DFT results

NaLaIn2Br6 [R3] by HLE17 (remark: doubtful) → hole effective mass (harmonic mean over directions) 4.020 m_e